{"compound": "Cd4HgS3Se2", "space_group": "R3m", "method": "hybrid DFT (HSE06)", "calculated min. direct gap [eV]": 1.258}
{"compound": "scheelite-type barium tungsten oxide", "space_group": "I41/a", "system": "Na-for-W substitution (Na_W), sublattice concentration 1/8", "method": "DFT (r2SCAN)", "average distance from the dopant site to its 4 nearest neighbors [Å]": 2.367, "lattice volume change on a per-atom basis [%]": 0.169}
{"compound": "TaNbMo2P4", "space_group": "P3m1", "method": "N12-SX", "N(E) within ~0.4 eV of EF [states/eV per atom]": 0.312}
{"compound": "In3AlAs4", "space_group": "R3m", "system": "neutral As vacancy (V_As) (site 6 of 8), 48-atom supercell, elemental reference states", "method": "DFT (r2SCAN)", "remark": "doubtful", "formation energy E_f [eV]": 2.73}
{"compound": "Ta5W4Mo(110)", "space_group": "P4/mmm", "system": "thickness t = 9.1 Å", "method": "BEEF-vdW", "remark": "doubtful: it includes the strain energy of another functional's geometry", "surface formation energy [J m⁻²]": 2.97}
{"compound": "K2LiSb", "space_group": "Cmcm", "system": "Na substituting for Li, 1 in 8", "method": "SevenNet-l3i5 (machine-learned potential)", "substitution energy [eV]": 0.33}
{"compound": "Hf6VAs2", "space_group": "P-62m", "system": "(10-10) surface, 6.4 Å film", "method": "DFT-PBEsol", "surface formation energy [J m⁻²]": 1.78}
{"compound": "ScCuGa2", "space_group": "P4/mmm", "system": "Ti-for-Sc substitution (Ti_Sc), sublattice concentration 1/8", "method": "hybrid DFT (HSE06)", "remark": "doubtful: it includes the strain energy of another functional's geometry", "substitution energy [eV]": 0.21}
{"compound": "Ga5NPAs3", "space_group": "Imm2", "system": "C-for-N substitution (C_N), sublattice concentration 1/5", "method": "BEEF-vdW", "remark": "doubtful: it includes the strain energy of another functional's geometry", "substitution energy [eV]": 1.67}
{"compound": "Fe4Co5(100)", "space_group": "I4/mmm", "system": "thickness t = 8.4 Å", "method": "DFT-PBEsol", "E_vac − EF [eV]": 4.15}
{"compound": "RhNiZn2", "space_group": "Fm-3m", "method": "OFR2", "N(E) within ~0.4 eV of EF [states/eV per atom]": 0.404}
{"compound": "Cu2GeS3", "space_group": "Imm2", "system": "Na substituting for Ge, 1 in 5", "method": "SG4", "N(E) within ~0.4 eV of EF [states/eV per atom]": 0.401}
{"compound": "ZrTa2Al4(101)", "space_group": "I4/mmm", "system": "thickness t = 8.4 Å", "method": "mTASK", "E_vac − EF [eV]": 4.20}
{"compound": "wolframite-type InVO4", "space_group": "P2/c", "system": "(001) surface, 9.8 Å film", "method": "DFT-PBEsol", "electron affinity [eV]": 5.07}
{"compound": "stannite-type Cu2HgGeS4", "system": "Te-for-S substitution (Te_S), sublattice concentration 1/16", "method": "hybrid DFT (HSE06)", "substitution energy [eV]": 0.73}
{"compound": "Ti3W3Al2(10-10)", "space_group": "R32", "system": "thickness t = 10.2 Å", "method": "optB88-vdW", "N(E) within ~0.2 eV of EF [states/eV per atom]": 1.028}